r2SCAN+rVV10 predicts that a single Mo adatom on Au(111) under 3% of biaxial tension (remark: not checked against measurements; the adatom is metastable, as it's lower once it enters or rearranges the surface; a lower route may have been missed; functionals disagree on its spin) has an exchange diffusion barrier with a surface atom of 0.318 eV.